DFT results

1. (101) surface of α-cristobalite SiO2 with a single-silanol density of 4.9 nm⁻², adsorbed product of the step O-SiH(NMe2)2* → O-SiH2(NMe2)* + MeN=CH2 (earlier: SiH(NMe2)3 binds at O-H and loses NMe2 as HNMe2), coverage 0.61 per nm²: r²SCAN on r²SCAN+rVV10 geometries (remark: the product may have lower forms) vacuum level with the adsorbate relative to that of the adsorbate-free surface -0.49 eV
2. pristine surface of amorphous Al2O3, reacted H2S (split into SH (on Al) and H (on O)), coverage 0.90 per nm²: r²SCAN on r²SCAN+rVV10 geometries (remark: one small patch, and a learned potential made the glass; other products may be lower) vacuum level with the adsorbate relative to that of the adsorbate-free surface 0.09 eV
3. (2×1)-reconstructed Si(100) surface with each dimer atom capped by one F, intact adsorbed HfCl4, coverage 0.85 per nm²: r²SCAN on r²SCAN+rVV10 geometries (remark: at best metastable, as a reacted form is lower) vacuum level with the adsorbate relative to that of the adsorbate-free surface 0.05 eV